crystal & case & functional & remark & core-level Sn 3d5/2 binding energy (from the vacuum level of the adsorbate-free surface, calibrated to one measured line) [eV] \\
\hline
α-cristobalite SiO$_{2}$ (101) with silanol number α$_{OH}$ = 4.9 nm⁻² (single silanols) & Sn atom (in C9H27N3Sn; bonded to 3 N and C, and to O of the surface) of reacted Sn(iPr)(NMe2)3 (turned into C9H27N3Sn (with H2 from the slab, on O)), surface concentration Γ = 0.61 nm⁻² & PBEsol ΔSCF on r2SCAN+rVV10 geometries & its lab check passed, but had no case like this; its calibration, in a metal, may not carry over; other products may be lower & 492.38 \\